{"compound": "PtS2", "space_group": "P6_3mc", "system": "(0001) plane strained biaxially by +1.6%", "method": "r²SCAN+rVV10", "E_strained − E_unstrained [meV/atom]": 6.724, "average in-plane normal stress (+ tensile, − compressive) [GPa]": 3.501}
{"compound": "Cs2CoS2F", "space_group": "P-3m1", "system": "+0.75% uniaxial strain along [0001]", "method": "DFT (r2SCAN)", "E_strained − E_unstrained [meV/atom]": 0.358, "uniaxial tensile stress (negative in compression) [GPa]": 0.695}